{"formula": "interstitial hydrogen near the interface between amorphous HfO2 and the underlying amorphous SiO2", "case": "0.4 Å from interface 2 in a-SiO2, bonded to 1 O for q = +1 and to 1 Si for q = -1", "xc": "TASK", "remark": "one site in one model; not converged with the cell's size; its depth differs with its charge; the same calculation in HSE06 missed its lab check", "(+1/-1) charge transition level above the a-HfO2 VBM [eV]": 2.92}